The (0001) surface plane of Ag1 Ca2 Cl1 O2 in R-3m, #166 (alternative termination) was studied in r2SCAN meta-GGA (remark: may be polar), where its specific surface energy equals 1.88 J/m2.
The (211) surface of Nb5Re2Os in I4/mmm was studied in r2SCAN meta-GGA, where its specific surface energy equals 3.09 J/m2.
ScWC2 in Pnma was studied in r2SCAN meta-GGA, where its atomic volume equals 11.7 Å3/atom.
Ca1 Ge3 Ni1 in Pm-3n, #223 was studied in r2SCAN meta-GGA, where its mass density equals 6.00 g cm⁻³, its energy above the convex hull of competing phases equals 107 meV atom⁻¹, its cohesive energy of the solid equals 4.02 eV per atom and its N(EF) equals 0.31 per eV per atom.
The (100) surface plane of Ag1 La4 Ni1 in F-43m, #216 (treated as non-magnetic) was studied in r2SCAN meta-GGA, where its specific surface energy equals 0.85 J/m2.
Within r2SCAN meta-GGA, the (01-15) surface plane of Al1 In1 O3 in R3m, #160 is found to have a specific surface energy of 1.11 J/m2.
Hf1 Se2 Si2 Zr1 in P4mm, #99 was studied in r2SCAN meta-GGA, where its atomic volume equals 18.6 Å3/atom.
Within r2SCAN meta-GGA, a hydrogen interstitial defect (H_i) in C1 Ta1 V1 in P3m1, #156 is found to have a binding energy Eb of one inserted H atom of 0.40 eV, an effective volume of one added hydrogen atom of 2.0 Å3 and a change in the cell's net magnetic moment due to a single hydrogen interstitial of 0.00 μB.
Cu2 O12 Ti5 in P2/c, #13 was studied in r2SCAN+U+rVV10, where its maximum local magnetic moment equals 0.73 μB, its Js equals 0.00 T and its E(lowest non-FM order) − E(FM) equals -1 meV per magnetic atom.
Within r2SCAN meta-GGA, RaMg2Sb2 in P-3m1 is found to have a mass density of 5.08 g cm⁻³, an energy above the convex hull of competing phases of -108 meV atom⁻¹ and a cohesive energy of the solid of 2.91 eV per atom.
Ca8 Pt1 in Fm-3m, #225 was studied in r2SCAN meta-GGA, where its mass density equals 2.41 g cm⁻³, its energy above the convex hull of competing phases equals 9 meV atom⁻¹, its cohesive energy of the solid equals 2.76 eV per atom and its N(EF) equals 0.95 per eV per atom.
Al12 As1 I1 O24 Sr8 in P-43m, #215 was studied in HSE06 hybrid DFT, where its theoretical band gap with SOC equals 2.15 eV.
The sulfur vacancy (V_S) in Ag1 Hg1 Li1 S4 Sn1 in I-4, #82 was studied in the study of a defect in HSE06 (with r2SCAN's lattice and size correction), where its donor level below the CBM (HSE06) equals 1.23 eV and its HSE06-calculated depth of the deepest anion vacancy defect level, measured from the nearer of the VBM and CBM equals 0.71 eV.
LiCa3YMg3SeS7 in R3m was studied in DFT (PBEsol), where its compression modulus equals 63 GPa.
Within r2SCAN+rVV10, S4 Se1 Sn1 Ta2 in P-1, #2 is found to have a maximum local magnetic moment of 0.27 μB, a Js of 0.00 T, an absolute spin polarisation at the Fermi level of 0.00 % and an E(lowest non-FM order) − E(FM) of -27 meV per magnetic atom.
Mg1 S4 Sb2 in C2/m, #12 was studied in r2SCAN meta-GGA, where its modulus of rigidity equals 14 GPa and its Young modulus equals 34 GPa.